First-principles data

When trigonal NaKGe2As2 (11-20) [P3m1] (7.6 Å film) is calculated with HSE, the electron affinity is 2.38 eV.

We ran HSE on orthorhombic MgCaS2 (001) [Cmcm] (10.9 Å film) and found that its electron affinity is 1.66 eV.

We ran HSE on a (100) film of Al2SrTe4 (about 12 Å thick (on the ordered crystal's own axes), with S for the outermost Te) and found that its electron affinity is 2.99 eV.

When the (100) facet of orthorhombic HgS (mercury(II) sulfide) [Pmn21] (3.8 Å film) is calculated with DFT-LDA, the electron affinity is 4.58 eV.

When the (010) surface of In2ZrF6 [C2/m] (3.9 Å film) is calculated with HSE12s, the electron affinity is 2.81 eV.

We ran optB88-vdW on the (11-20) facet of rhombohedral KN3 (potassium azide) [R-3m] (4.1 Å film) and found that its electron affinity is 0.59 eV.

We ran HSE on the (010) facet of orthorhombic AgAlS2 (silver thioaluminate) [Pna21] (11.8 Å film) and found that its electron affinity is 3.56 eV.

We ran r²SCAN on triclinic Al2In2AsSb3 (010) [P1] (6.6 Å film) and found that its electron affinity is 4.62 eV.

When the (010) surface of MgCdS2 [Pna21] (4.1 Å film) is calculated with HSE, the electron affinity is 3.15 eV.

When tetragonal AuNaC2 (110) [P4/mmm] (10.5 Å film) is calculated with HSE, the electron affinity is 3.65 eV.

We ran TASK on a sheet of monoclinic TiHf3S2Se6 [C2] (1 layer) and found that its electron affinity is 5.10 eV.

When monoclinic HgAgRbSe2 (010) [C2/m] (8.8 Å film) is calculated with GGA-PBEsol, the electron affinity is 3.07 eV.

We ran r²SCAN on the (11-20) surface of SrSn2Te3 [P-3m1] (6.8 Å film) and found that its electron affinity is 3.75 eV.

We ran r2SCAN+rVV10 on the (11-20) surface of BaSbAsO6 [P312] (10.3 Å film) and found that its electron affinity is 4.13 eV.

When the (100) surface of RbAgInCl6 [C2] (13.8 Å film) is calculated with DFT-LDA, the electron affinity is 6.32 eV.

We ran r²SCAN on the (110) facet of monoclinic Si (elemental silicon) [P21/m] (9.7 Å film, hydrogen-capped) and found that its electron affinity is 3.58 eV.

When the (11-20) surface of NaRhS2 [P-3m1] (7.2 Å film) is calculated with HSE, the electron affinity is 3.94 eV.

When a sheet of ZrPtSSe3 [Cm] (2 layers) is calculated with r2SCAN+rVV10 (remark: doubtful), the electron affinity is 4.87 eV.

We ran r²SCAN on the (100) surface of Ba2Bi2S5 [C2/m] (11.8 Å film) and found that its electron affinity is 2.35 eV.

When the (11-20) surface of CsRb3Au4 [R-3m] (11.5 Å film) is calculated with AM05, the electron affinity is 2.19 eV.

When orthorhombic Ac2CsF7 (100) [Cmmm] (7.8 Å film) is calculated with r²SCAN, the electron affinity is 1.44 eV.

We ran HSE on the (11-20) surface of SrZn2F6 [P-31m] (8.0 Å film) and found that its electron affinity is 2.74 eV.

When the (100) surface of Fr2TaOCl5 [I4mm] (10.6 Å film) is calculated with GGA-PBEsol, the electron affinity is 4.06 eV.

When tetragonal AlGaBaTe4 (100) [P4/nbm] (16.8 Å film) is calculated with r²SCAN, the electron affinity is 4.04 eV.